{"compound": "B₂Cu₂S₃Se", "space_group": "C2, No. 5", "method": "LDA", "CBM effective mass [m₀]": 0.44}
{"compound": "GaHgI₄", "space_group": "P1̄, No. 2", "method": "HSE06+D3(BJ)", "remark": "doubtful", "CBM effective mass [m₀]": 1.26}
{"compound": "AgCaInSe₃", "space_group": "Cm, No. 8", "method": "LDA", "remark": "doubtful: the gap is so narrow that the bands may be inverted", "CBM effective mass [m₀]": 0.11}
{"compound": "Li2MgHfSe4", "space_group": "P2/m", "method": "r2SCAN+rVV10", "CBM effective mass [m₀]": 0.43}
{"compound": "In₂SSe₂", "space_group": "C2/m, No. 12", "method": "PBEsol", "CBM effective mass [m₀]": 0.51}
{"compound": "NaBaScWO6", "space_group": "F-43m", "method": "vdW-DF2", "remark": "doubtful", "CBM effective mass [m₀]": 0.68}
{"compound": "HgIO₆Y", "space_group": "P312, No. 149", "method": "r2SCAN+D3(BJ)", "CBM effective mass [m₀]": 0.44}
{"compound": "Ca₂CdO₆Se", "space_group": "R3̄, No. 148", "method": "LDA", "CBM effective mass [m₀]": 0.53}